Simulation summary

Task: estimate the HSE06 result for barium hexafluorostannate (R-3).
Answer: calculated smallest direct band-gap energy E_g,dir 7.57 eV

Q: What does r²SCAN give for erbium stannate pyrochlore (remark: 4f levels left out)?
A: The calculated band gap is 3.57 eV.

Q: What does r²SCAN give for the (131) surface plane of LaRu2SnN (Cmcm)?
A: The vacuum work function is 3.73 eV.

Q: What does r²SCAN give for Tl2RuO6 (P4_2/mnm)?
A: The net spin moment is 0.00 Bohr magnetons per atom.

Q: What does r²SCAN give for Rh2Ir2Si3As (P2_1/c)?
A: The V/N is 14.4 A^3/atom.

Q: What does r²SCAN give for ThHf24Si7O64 (P-42m)?
A: The calculated band gap is 4.95 eV.

Task: estimate the r²SCAN result for BST50 (I4mm).
Answer: V/N 12.5 A^3/atom

Q: What does r²SCAN give for RbZr4N5 (R-3m)?
A: The shear elastic modulus is 97 GPa and the modulus of elasticity in tension is 243 GPa.